bare Si(100), with buckled dimers (p(2×2)), reaction SiCl4 → SiCl3* + Cl* (dissociative adsorption), in-plane supercell area of 1.18 nm² by HSE06-D3(BJ)//r2SCAN+rVV10 (remark: its k-points omit Γ, so the gap may be too wide) → calculated gap between the highest occupied and lowest unoccupied levels of the unreacted thin slab (surface states included) 0.80 eV, position of the slab's highest filled level on the vacuum scale prior to the reaction step -5.50 eV, pre-reaction slab LUMO (vs. vacuum) -4.70 eV, calculated energy gap of the thin slab including surface states at the reaction's saddle point 0.83 eV, calculated HOMO–LUMO gap of the thin slab with adsorbed reaction products (including surface states) 0.70 eV
α-cristobalite SiO2(101) with 4.9 single silanols per nm², etch step (*O)3SiF + CF4(g) → (*O)2SiF2 + *OCF3 (CF4 breaking the Si-O back bond), 1.63 nm² cell by HSE06-D3(BJ)//r2SCAN+rVV10 → calculated gap between the highest occupied and lowest unoccupied levels of the thin slab before reaction, including surface states 7.75 eV, vacuum-referenced highest occupied eigenvalue of the slab prior to the step -9.15 eV, E_LUMO (slab, before reaction, vs. vacuum) -1.40 eV, calculated E_gap (thin slab, incl. surface states, TS) 3.39 eV, calculated HOMO–LUMO gap of the thin slab with the reaction products adsorbed, including surface states 7.68 eV
amorphous Si3N4 with NH2 and NH surface densities of 4.3 and 4.3 nm⁻², etch step (*N)2SiF2 + H2O(g) → (*N)SiF2(OH) + *NH (H2O breaking the Si-N back bond; once the site has reacted with 1 HF; the site also has a dative bond to *NH), at the Si that starts bonded to F at 1.64, F at 1.68, N at 1.86, N at 1.96 and N at 1.97 Å, whose 1.96 Å bond breaks, 1.16 nm² cell by HSE06-D3(BJ)//r2SCAN+rVV10 (remark: its edge-sharing tetrahedra may be unusually reactive; one patch of a glass that a learned potential made; one site of one small amorphous model; other bonds change too; the surface is metastable, as it has a lower form) → calculated HOMO–LUMO gap of the thin slab with the reaction products adsorbed, including surface states 4.62 eV